## Cu (Fm-3m), Zn-C pair (Zn on Cu's site and interstitial C), 108-site supercell, 3.14 Å apart, sharing 3 host neighbours, C beside 6 Cu
DFT (r2SCAN) results
remark: not checked against measurements
E_b (positive if bound): 0.004 eV